According to r2SCAN+rVV10, melt-quenched amorphous Si-Li-Zn-O (cation ratio Si:Li:Zn = 57:35:8) (remark: a learned potential made the glass) has a density of 2.597 g/cm³, a Young's modulus of 75.1 GPa, a mean coordination of the cations of 4.00, a mean bond length of 1.789 Å and a formation energy of -2.76 eV/atom.
According to r2SCAN+rVV10, melt-quenched amorphous Si30.8La8.7O32.1N28.4 (remark: a learned potential made the glass) has a density of 3.760 g/cm³, a Young's modulus of 119 GPa, a mean coordination of the cations of 4.62, a mean bond length of 1.979 Å and a formation energy of -2.21 eV/atom.
At the a learned potential level, melt-quenched amorphous germanium-silicon-arsenic-tellurium-selenium (18 at.% Ge, 13 at.% Si, 27 at.% As, 34.4 at.% Te and 7.6 at.% Se) shows a density of 4.687 g/cm³, a number density of 32.49 atoms/nm³ and a mean coordination of 2.926.
At the r2SCAN+rVV10 level, melt-quenched amorphous Sn-Zn-In-Hf-O (cation ratio Sn:Zn:In:Hf = 57:24:11:8) (remark: a learned potential made the glass) shows a density of 6.723 g/cm³, a Young's modulus of 129 GPa, a mean coordination of the cations of 5.56, a mean bond length of 2.068 Å and a formation energy of -1.90 eV/atom.
According to a learned potential, melt-quenched amorphous Mg20.7Si20.7O51.6N7 has a density of 2.718 g/cm³, a number density of 81.53 atoms/nm³ and a mean coordination of the cations of 4.398.
At the r2SCAN+rVV10 level, melt-quenched amorphous GeSe4 (remark: a learned potential made the glass) shows a density of 4.139 g/cm³, a Young's modulus of 12.5 GPa, a mean coordination of 2.40, a mean bond length of 2.374 Å and a formation energy of -0.0954 eV/atom.
According to r2SCAN+rVV10, melt-quenched amorphous Hf-Nb-Zr-O (cation ratio Hf:Nb:Zr = 45:31:24) (remark: a learned potential made the glass) has a density of 6.990 g/cm³, a Young's modulus of 135 GPa, a mean coordination of the cations of 6.36, a mean bond length of 2.081 Å and a formation energy of -3.42 eV/atom.
According to r2SCAN+rVV10, melt-quenched amorphous La-Hf-Zr-Y-O (cation ratio La:Hf:Zr:Y = 27:26:24:23) (remark: a learned potential made the glass) has a density of 6.639 g/cm³, a Young's modulus of 117 GPa, a mean coordination of the cations of 6.48, a mean bond length of 2.265 Å and a formation energy of -3.76 eV/atom.
According to r2SCAN+rVV10, melt-quenched amorphous indium-silicon-tellurium (13 at.% In, 20 at.% Si and 67 at.% Te) (remark: a learned potential made the glass) has a density of 4.921 g/cm³, a Young's modulus of 19.2 GPa, a mean coordination of 2.84, a mean bond length of 2.675 Å and a formation energy of -0.0812 eV/atom.
At the r2SCAN+rVV10 level, amorphous Hf64Si36 oxynitride with 30% N (remark: a learned potential made the glass) shows a density of 7.353 g/cm³, a Young's modulus of 140 GPa, a mean coordination of the cations of 5.31, a mean bond length of 2.001 Å and a formation energy of -2.80 eV/atom.
According to r2SCAN+rVV10, melt-quenched amorphous Zr-Bi-Ti-Hf-O (cation ratio Zr:Bi:Ti:Hf = 58:19:16:7) (remark: a learned potential made the glass) has a density of 6.229 g/cm³, a Young's modulus of 114 GPa, a mean coordination of the cations of 6.21, a mean bond length of 2.141 Å and a formation energy of -3.22 eV/atom.
At the r2SCAN+rVV10 level, amorphous Si60Al23Y17 oxide (remark: a learned potential made the glass) shows a density of 2.951 g/cm³, a Young's modulus of 77.2 GPa, a mean coordination of the cations of 4.42, a mean bond length of 1.823 Å and a formation energy of -3.15 eV/atom.
According to r2SCAN+rVV10, melt-quenched amorphous Ca-Al-Si-O (cation ratio Ca:Al:Si = 50:28:22) (remark: a learned potential made the glass) has a density of 2.907 g/cm³, a Young's modulus of 83.0 GPa, a mean coordination of the cations of 5.01, a mean bond length of 2.112 Å and a formation energy of -3.26 eV/atom.
According to r2SCAN+rVV10, amorphous B50Mg40Si10 oxide (remark: a learned potential made the glass) has a density of 2.472 g/cm³, a Young's modulus of 74.8 GPa, a mean coordination of the cations of 3.95, a mean bond length of 1.737 Å and a formation energy of -2.75 eV/atom.
At the r2SCAN+rVV10 level, melt-quenched amorphous Al-Zr-Mg-Hf-O (cation ratio Al:Zr:Mg:Hf = 44:25:22:9) (remark: a learned potential made the glass) shows a density of 4.573 g/cm³, a Young's modulus of 147 GPa, a mean coordination of the cations of 5.26, a mean bond length of 1.983 Å and a formation energy of -3.34 eV/atom.
At the r2SCAN+rVV10 level, melt-quenched amorphous Hf21.4Al11.5Si5.4O43.9N17.9 (remark: a learned potential made the glass) shows a density of 7.146 g/cm³, a Young's modulus of 147 GPa, a mean coordination of the cations of 5.22, a mean bond length of 2.002 Å and a formation energy of -2.86 eV/atom.
At the r2SCAN+rVV10 level, amorphous Zr13Te87 oxide (remark: a learned potential made the glass) shows a density of 5.430 g/cm³, a Young's modulus of 44.9 GPa, a mean coordination of the cations of 4.28, a mean bond length of 1.993 Å and a formation energy of -1.42 eV/atom.
At the r2SCAN+rVV10 level, melt-quenched amorphous Ti-Ta-Si-O (cation ratio Ti:Ta:Si = 64:31:5) (remark: a learned potential made the glass) shows a density of 5.189 g/cm³, a Young's modulus of 104 GPa, a mean coordination of the cations of 5.55, a mean bond length of 1.935 Å and a formation energy of -3.18 eV/atom.
At the r2SCAN+rVV10 level, melt-quenched amorphous In-Al-Ge-O (cation ratio In:Al:Ge = 60:24:16) (remark: a learned potential made the glass) shows a density of 5.689 g/cm³, a Young's modulus of 107 GPa, a mean coordination of the cations of 5.18, a mean bond length of 2.030 Å and a formation energy of -2.10 eV/atom.
At the r2SCAN+rVV10 level, melt-quenched amorphous ITZO (Sn:Zn:In = 51:32:17) (remark: a learned potential made the glass) shows a density of 6.356 g/cm³, a Young's modulus of 117 GPa, a mean coordination of the cations of 5.33, a mean bond length of 2.062 Å and a formation energy of -1.71 eV/atom.
According to r2SCAN+rVV10, melt-quenched amorphous Ti-Ta-Pb-O (cation ratio Ti:Ta:Pb = 67:28:5) (remark: a learned potential made the glass) has a density of 5.512 g/cm³, a Young's modulus of 101 GPa, a mean coordination of the cations of 5.69, a mean bond length of 1.980 Å and a formation energy of -3.14 eV/atom.
At the r2SCAN+rVV10 level, melt-quenched amorphous germanium-arsenic-tellurium (33 at.% Ge, 9 at.% As and 58 at.% Te) (remark: a learned potential made the glass) shows a density of 5.400 g/cm³, a Young's modulus of 25.4 GPa, a mean coordination of 2.78, a mean bond length of 2.661 Å and a formation energy of 0.0629 eV/atom.
According to r2SCAN+rVV10, melt-quenched amorphous (Ge0.52Si0.3Hf0.18)O2 (remark: a learned potential made the glass) has a density of 3.965 g/cm³, a Young's modulus of 54.2 GPa, a mean coordination of the cations of 4.30, a mean bond length of 1.779 Å and a formation energy of -2.42 eV/atom.
According to DFT (r2SCAN), amorphous iron-niobium-boron (68 at.% Fe, 16 at.% Nb and 16 at.% B) (remark: a learned potential made the glass) has a density of 7.656 g/cm³, a mean coordination of 12.2, a mean bond length of 2.571 Å and a formation energy of 0.0531 eV/atom.